## a-InGaZnO$_{4}$ cooled at a rate of 3 × 10¹² K/s, O atom (bonded to 1 Ga and 2 Zn; 2.76 Å from the defect) at interstitial H (charge -1; as H on metal; nearest metals Ga at 1.6 Å, In at 2.1 Å, Zn at 2.6 Å, Zn at 3.2 Å and Zn at 3.3 Å)
LAK on r²SCAN geometries results
remark: such values missed their lab check; a learned potential made the glass; usually not the lowest form at this charge; includes a lasting rearrangement of the glass
C_Q (e²qQ/h) of ¹⁷O: 4.96 MHz